Be2Hf (P6_3/mmc, no. 194), ISPIN = 1 | r2SCAN meta-GGA | E_f: -0.10 eV per atom
NiTiO5P (C2/c, no. 15) | r2SCAN+U | volume per atom: 11.2 Å³ per atom
K2Ti2Sb2O (I4/mmm) | r2SCAN meta-GGA | density ρ: 4.27 g/cc | cohesive energy E_c: 3.95 eV per atom | density of states at the Fermi energy: 0.06 per eV per atom
IrMnAs (Pnma, no. 62) | r2SCAN meta-GGA | volume per atom: 15.4 Å³ per atom
HgAgCsO2 (C2/c, no. 15), ISPIN = 1 | r2SCAN+rVV10 | volume per atom: 22.4 Å³ per atom
W2Se3S (R3m) | HSE06 hybrid DFT | theoretical lowest direct bandgap: 1.93 eV
ZrTi2N3I3 (Pmm2), no spin | r2SCAN+rVV10 | theoretical lowest direct bandgap: 0.54 eV
Pb4SrS5 (R-3m, no. 166) | r2SCAN+rVV10 | total magnetic moment per atom: 0.00 μB/atom